## Al(C2H5)2Cp adsorbed on Al/Sc-terminated Al3Sc(111)
rev-vdW-DF2 results
remark: this method missed its lab check on binding energies
harmonic-oscillator adsorption free energy at 10 Pa, 200 °C: -0.10 eV
harmonic-oscillator adsorption free energy at 10 Pa, 300 °C: 0.22 eV
harmonic-oscillator adsorption free energy at 10 Pa, 400 °C: 0.53 eV

## CH<sub>3</sub>C(O)NCH<sub>2</sub>_ads on ruthenium (0001)
optB88-vdW//rev-vdW-DF2 results
remark: the same calculation in rev-vdW-DF2 missed its lab check on binding energies
harmonic-oscillator adsorption free energy at 10 Pa, 200 °C: -1.38 eV
harmonic-oscillator adsorption free energy at 10 Pa, 300 °C: -1.08 eV
harmonic-oscillator adsorption free energy at 10 Pa, 400 °C: -0.78 eV

## Al(N(CH3)2)2(acac) adsorbed on Al/Rh-terminated RhAl(110), acac: acetylacetonate
rev-vdW-DF2 results
remark: this method missed its lab check on binding energies
harmonic-oscillator adsorption free energy at 10 Pa, 200 °C: -0.51 eV
harmonic-oscillator adsorption free energy at 10 Pa, 300 °C: -0.13 eV
harmonic-oscillator adsorption free energy at 10 Pa, 400 °C: 0.24 eV

## CH<sub>3</sub>I on MnP-type RhSi(011), Si-terminated, in the b < a < c axis setting
r2SCAN+rVV10//rev-vdW-DF2 results
remark: the same calculation in rev-vdW-DF2 missed its lab check on binding energies
harmonic-oscillator adsorption free energy at 10 Pa, 200 °C: 0.36 eV
harmonic-oscillator adsorption free energy at 10 Pa, 300 °C: 0.58 eV
harmonic-oscillator adsorption free energy at 10 Pa, 400 °C: 0.79 eV

## SiClI<sub>3</sub> on CsCl-type RuSi(110) terminated by both Ru and Si
r2SCAN+rVV10//rev-vdW-DF2 results
remark: the same calculation in rev-vdW-DF2 missed its lab check on binding energies; some starts fell apart, so it may be short-lived
harmonic-oscillator adsorption free energy at 10 Pa, 200 °C: 0.04 eV
harmonic-oscillator adsorption free energy at 10 Pa, 300 °C: 0.31 eV
harmonic-oscillator adsorption free energy at 10 Pa, 400 °C: 0.57 eV

## SiI<sub>2</sub>(ads) on the mixed Si–Ti termination of C54-TiSi<sub>2</sub>(131) (unit cell edges a < b < c)
r2SCAN+rVV10//rev-vdW-DF2 results
remark: the same calculation in rev-vdW-DF2 missed its lab check on binding energies; some starts fell apart, so it may be short-lived
harmonic-oscillator adsorption free energy at 10 Pa, 200 °C: -1.99 eV
harmonic-oscillator adsorption free energy at 10 Pa, 300 °C: -1.72 eV
harmonic-oscillator adsorption free energy at 10 Pa, 400 °C: -1.46 eV

## atomic F adsorbed on Al-terminated θ-CuAl2(001)
r2SCAN+rVV10//rev-vdW-DF2 results
remark: the same calculation in rev-vdW-DF2 missed its lab check on binding energies
harmonic-oscillator adsorption free energy at 10 Pa, 200 °C: -4.47 eV
harmonic-oscillator adsorption free energy at 10 Pa, 300 °C: -4.27 eV
harmonic-oscillator adsorption free energy at 10 Pa, 400 °C: -4.07 eV

## tmeda adsorbed on Ni/Si-terminated NiSi(111), tmeda: tetramethylethylenediamine
rev-vdW-DF2 results
remark: this method missed its lab check on binding energies
harmonic-oscillator adsorption free energy at 10 Pa, 200 °C: -0.16 eV
harmonic-oscillator adsorption free energy at 10 Pa, 300 °C: 0.15 eV
harmonic-oscillator adsorption free energy at 10 Pa, 400 °C: 0.45 eV

## CH<sub>3</sub>C(O)NCH<sub>2</sub>_ads on nickel (111)
RPBE//rev-vdW-DF2 results
remark: the same calculation in rev-vdW-DF2 missed its lab check on binding energies
harmonic-oscillator adsorption free energy at 10 Pa, 200 °C: 0.61 eV
harmonic-oscillator adsorption free energy at 10 Pa, 300 °C: 0.91 eV
harmonic-oscillator adsorption free energy at 10 Pa, 400 °C: 1.20 eV

## adsorbed Cl atom on Mo(111)
rev-vdW-DF2 results
remark: this method missed its lab check on binding energies
harmonic-oscillator adsorption free energy at 10 Pa, 200 °C: -3.45 eV
harmonic-oscillator adsorption free energy at 10 Pa, 300 °C: -3.25 eV
harmonic-oscillator adsorption free energy at 10 Pa, 400 °C: -3.05 eV

## Al(CH3C(O)CHC(O)CH3)I2 adsorbed at the Al/Ni-terminated (110) face of NiAl, acac: acetylacetonate
r2SCAN+rVV10//rev-vdW-DF2 results
remark: the same calculation in rev-vdW-DF2 missed its lab check on binding energies
harmonic-oscillator adsorption free energy at 10 Pa, 200 °C: 0.26 eV
harmonic-oscillator adsorption free energy at 10 Pa, 300 °C: 0.60 eV
harmonic-oscillator adsorption free energy at 10 Pa, 400 °C: 0.94 eV

## HCHO adsorbed on Al-terminated RuAl(100)
optB88-vdW//rev-vdW-DF2 results
remark: the same calculation in rev-vdW-DF2 missed its lab check on binding energies
harmonic-oscillator adsorption free energy at 10 Pa, 200 °C: -0.75 eV
harmonic-oscillator adsorption free energy at 10 Pa, 300 °C: -0.50 eV
harmonic-oscillator adsorption free energy at 10 Pa, 400 °C: -0.25 eV

## Rh(211) with adsorbed cyclo-CH(CH<sub>3</sub>)CH<sub>2</sub>CH<sub>2</sub>CH<sub>2</sub>CH<sub>2</sub>
rev-vdW-DF2 results
remark: this method missed its lab check on binding energies
harmonic-oscillator adsorption free energy at 10 Pa, 200 °C: 0.36 eV
harmonic-oscillator adsorption free energy at 10 Pa, 300 °C: 0.62 eV
harmonic-oscillator adsorption free energy at 10 Pa, 400 °C: 0.88 eV

## Al/Co-terminated CoAl(110) with adsorbed AlFI<sub>2</sub>
r2SCAN+rVV10//rev-vdW-DF2 results
remark: the same calculation in rev-vdW-DF2 missed its lab check on binding energies; an adsorbate has partly split; some starts fell apart, so it may be short-lived; the slab's lower magnetic state isn't used
harmonic-oscillator adsorption free energy at 10 Pa, 200 °C: -2.52 eV
harmonic-oscillator adsorption free energy at 10 Pa, 300 °C: -2.25 eV
harmonic-oscillator adsorption free energy at 10 Pa, 400 °C: -1.98 eV

## HF_ads on copper (111)
rev-vdW-DF2 results
remark: this method missed its lab check on binding energies
harmonic-oscillator adsorption free energy at 10 Pa, 200 °C: 0.72 eV
harmonic-oscillator adsorption free energy at 10 Pa, 300 °C: 0.90 eV
harmonic-oscillator adsorption free energy at 10 Pa, 400 °C: 1.07 eV

## N2O adsorbed on W(110)
rev-vdW-DF2 results
remark: this method missed its lab check on binding energies; some starts fell apart, so it may be short-lived
harmonic-oscillator adsorption free energy at 10 Pa, 200 °C: 0.37 eV
harmonic-oscillator adsorption free energy at 10 Pa, 300 °C: 0.59 eV
harmonic-oscillator adsorption free energy at 10 Pa, 400 °C: 0.80 eV